| Compound | Symmetry | Case | Theory | Median mean free path of heat carriers [nm] | Median group speed of heat-conducting phonon modes [km s⁻¹] | Thermal-conductivity-weighted median phonon lifetime [ps] |
|---|---|---|---|---|---|---|
| TaOI2 | C2/m, No. 12 | at 300 K | r2SCAN+rVV10 | 40 | 2.7 | 15 |
| cobalt(II) iodate | P2_1, No. 4 | at 300 K | r2SCAN meta-GGA | 21 | 2.2 | 8.9 |
| LiCa3RuO6 | R-3c, No. 167 | at 300 K | r2SCAN meta-GGA | 18 | 3.7 | 4.3 |
| Zn2In2S5 | P6_3mc, No. 186 | at 300 K | r2SCAN+rVV10 | 31 | 2.1 | 15 |